First-principles data

r2SCAN+U predicts that MgMn2Cl6 [Pnnm] has a maximum altermagnetic spin splitting of 0.38 eV, an average altermagnetic spin splitting of 0.068 eV and an energy by which the lowest altermagnetic ordering is favored over its best non-AM competitor of 0.9 meV per magnetic atom.